Simulation summary

Formula & Space group & Case & Functional & Remark & Result \\
\hline
SrMoWS₆ & C2/c, #15 & - & PBEsol & - & enthalpy of formation -0.8 eV atom⁻¹ \\
PbMgF₄ & Cmcm, #63 & - & PET-MAD-S 1.6 (machine-learned potential) & - & V/N 14 Å3/atom \\
MoCoSi₄ & R3̄m, #166 & - & MACE-MPA-0 (machine-learned potential) & - & bulk modulus B_0 141 GPa \\
Hf₃Si₂GeN₈ & Cm, #8 & at 10 GPa & SCAN+rVV10 & doubtful & hole conductivity effective mass (directional harmonic mean) 0.740 mₑ \\